Compound & Space group & System & Theory & Remark & Theoretical band gap E$_{g}$ [eV] & expt. \\
\hline
Co$_{3}$FeMnNi$_{2}$Pt & P2/m & - & EV93 & - & 0.0 & - \\
AuCa$_{4}$Pt & - & (101) slab, approximately 12 Å thick, {111} in cubic notation & HSE06 & - & 0.0 & - \\
Li$_{3}$Sb & Immm & - & HSE06 & - & 1.2 & Li3Sb (hexagonal, P63/mmc): band gap = 1.0 eV (n-type photocathode) \\
(110)-oriented GeMnRhTi surface & F$\bar{4}$3m & slab thickness = 8.4 Å & BEEF-vdW & - & 0.0 & - \\
Ir$_{4}$Zn$_{5}$ & - & (110) slab, thickness ≈ 11 Å, indexed as {100} in the underlying cubic cell, Li substituted for the outermost Zn & HSE06 & - & 0.0 & - \\
AgCa$_{5}$Pd$_{4}$ & P4/mmm & - & optB88-vdW & - & 0.0 & - \\
(100)-oriented AgTbTe$_{2}$ surface & P$\bar{4}$2$_{1}$m & slab thickness = 6.9 Å & HSE06 & not the ground state & 1.9 & - \\
As$_{6}$Ca$_{3}$Hf$_{2}$Y & C2/m & - & HSEsol & - & 0.0 & - \\
La3GeS2 & P-3m1 & (11-20) surface, 6.4 Å film & LDA & - & 0.0 & - \\
(110)-oriented B2 CuGd surface & - & slab thickness = 12.2 Å & HSEsol & - & 0.0 & - \\
SrCa2Ga2 & I4/mmm & - & HSEsol & - & 0.0 & - \\
(001)-oriented BrTe$_{2}$ThTl surface & P2$_{1}$/m & slab thickness = 9.1 Å & HSE06 & - & 2.5 & - \\